DFT results

Task: estimate the TPSS result for ordered In<sub>0.5</sub>GaAl<sub>0.5</sub>O<sub>3</sub> (Cm) (remark: doubtful: it includes the strain energy of another functional's geometry).
Answer: E<sub>f</sub> -2.00 eV atom⁻¹

Q: What does PBEsol give for InAl<sub>2</sub>BP<sub>4</sub> (P3m1) (-0.75% [0001] uniaxial strain)?
A: The strain energy E<sub>s</sub> is 0.674 meV atom⁻¹ and the uniaxial stress σ (positive in tension) is -1.444 GPa.

Task: estimate the PBE result for Pb<sub>2</sub>SnTi<sub>3</sub>O<sub>9</sub> (P4/mmm) (remark: doubtful: it includes the strain energy of another functional's geometry).
Answer: E<sub>f</sub> -2.41 eV atom⁻¹

Q: What does r²SCAN+rVV10 give for HfPtSe4 (C2/m) (+2% biaxial strain in the (100) plane)?
A: The strain energy E<sub>s</sub> is 6.986 meV atom⁻¹ and the average in-plane normal stress (+ tensile, − compressive) is 2.386 GPa.

Q: What does PET-OMat-S (machine-learned potential) give for ordered ScHf<sub>2.5</sub>Zr<sub>0.5</sub>N (Amm2) (-0.75% isotropic strain within the (100) plane)?
A: The strain energy E<sub>s</sub> is 1.393 meV atom⁻¹ and the average in-plane normal stress (+ tensile, − compressive) is -1.642 GPa.

Task: estimate the HSEsol result for La<sub>4</sub>Al<sub>3</sub>FeO<sub>12</sub> (Im-3m).
Answer: maximum site-projected spin moment 0.937 μ_B

Q: What does PBE+D3(BJ) give for demicheleite-(Br) (BiSBr) (+3% isotropic strain within the (100) plane)?
A: The electron effective mass is 0.41 mₑ.

Q: What does revPBE give for ordered Sc<sub>0.25</sub>Al<sub>0.75</sub>N (P3m1)?
A: The calculated band gap E<sub>g</sub> is 3.12 eV.

Task: estimate the r²SCAN+rVV10 result for ordered GeSb<sub>2</sub>Se<sub>0.5</sub>Te<sub>3.5</sub> (Cm) (-2.4% [010] uniaxial strain).
Answer: strain energy E<sub>s</sub> 3.463 meV atom⁻¹ and uniaxial stress σ (positive in tension) -1.536 GPa

Task: estimate the RPBE result for ordered ZnS<sub>0.2</sub>Se<sub>0.6</sub>Te<sub>0.2</sub> (Imm2).
Answer: E<sub>f</sub> -0.59 eV atom⁻¹

Task: estimate the PET-OMat-S (machine-learned potential) result for a sheet of H2ZnO2 (+0.5% biaxial strain in its plane).
Answer: lowest q = 0 optical phonon frequency ν<sub>opt</sub> (minus sign if imaginary) 205.3 cm^-1

Q: What does PET-OMat-S (machine-learned potential) give for Cd4Hg2S3Se3 (P3m1)?
A: The E<sub>f</sub> is -0.47 eV atom⁻¹.